{"formula": "La12Co5Ge", "sg": "No. 71", "xc": "r²SCAN", "field gradient Vzz (Ge) [×10²¹ V/m²]": 3.82, "field gradient's asymmetry (Ge)": 0.23, "quadrupole coupling size (Ge) [MHz]": 18.1, "highest NQR line (Ge) [MHz]": 3.00}
{"formula": "La2Ni8Sb", "sg": "Amm2", "xc": "r²SCAN", "field gradient Vzz (La) [×10²¹ V/m²]": 2.49, "field gradient's asymmetry (La)": 0.90, "quadrupole coupling size (La) [MHz]": 12.4, "highest NQR line (La) [MHz]": 2.43, "field gradient Vzz (Sb) [×10²¹ V/m²]": 1.17, "field gradient's asymmetry (Sb)": 0.41}
{"formula": "Zr2ZnAl", "sg": "No. 65", "xc": "r²SCAN", "field gradient Vzz (Zr) [×10²¹ V/m²]": 3.08, "field gradient's asymmetry (Zr)": 0.17, "quadrupole coupling size (Zr) [MHz]": 13.1, "highest NQR line (Zr) [MHz]": 3.91, "field gradient Vzz (Zn) [×10²¹ V/m²]": -3.28, "field gradient's asymmetry (Zn)": 0.09}
{"formula": "C4H4Li2O6 (lithium tartrate)", "sg": "No. 20", "xc": "r2SCAN+rVV10", "field gradient Vzz (Li) [×10²¹ V/m²]": -0.102, "field gradient's asymmetry (Li)": 0.84, "quadrupole coupling size (Li) [MHz]": 0.098, "highest NQR line (Li) [MHz]": 0.055}
{"formula": "PtIn6Si2O9", "sg": "No. 225", "xc": "r²SCAN", "field gradient Vzz (Pt) [×10²¹ V/m²]": 0.00, "field gradient Vzz (In) [×10²¹ V/m²]": -18.3, "field gradient's asymmetry (In)": 0.00, "quadrupole coupling size (In) [MHz]": 342, "highest NQR line (In) [MHz]": 57.0, "field gradient Vzz (Si) [×10²¹ V/m²]": 0.00}
{"formula": "La2MgSi3", "sg": "No. 69", "xc": "r²SCAN", "field gradient Vzz (Mg) [×10²¹ V/m²]": 0.76, "field gradient's asymmetry (Mg)": 0.32, "quadrupole coupling size (Mg) [MHz]": 3.64, "highest NQR line (Mg) [MHz]": 1.07}
{"formula": "Cs2Mg3NpF12", "sg": "No. 166", "xc": "r2SCAN+U", "field gradient Vzz (Cs) [×10²¹ V/m²]": -0.123, "field gradient's asymmetry (Cs)": 0.00, "quadrupole coupling size (Cs) [MHz]": 0.010, "highest NQR line (Cs) [MHz]": 0.002, "field gradient Vzz (Mg) [×10²¹ V/m²]": 2.35, "field gradient's asymmetry (Mg)": 0.15}
{"formula": "Na2SrUS4", "sg": "No. 119", "xc": "r²SCAN", "field gradient Vzz (Sr) [×10²¹ V/m²]": 1.23, "field gradient's asymmetry (Sr)": 0.09, "quadrupole coupling size (Sr) [MHz]": 9.10, "highest NQR line (Sr) [MHz]": 1.52}